Calculations on GeS$_{2}$Sn$_{4}$Te$_{3}$ (space group I4mm, tetragonal) (at p = 1 GPa) with DFT (LDA) yield a computed bandgap of 0.00 eV.
Calculations on Cu$_{2}$Si$_{2}$Th (space group P4/nmm, tetragonal) with r²SCAN+SOC yield a computed bandgap of 0.00 eV.
With HSE06@PBE, we obtain for Zn8S5Se3 (space group P3m1) (-1% biaxial strain in the (0001) plane) a computed bandgap of 2.50 eV.
Calculations on CoCu (space group P6$_{3}$/mmc, hexagonal) with MEAM (force field) yield a volume of 11.6 Å³ per atom.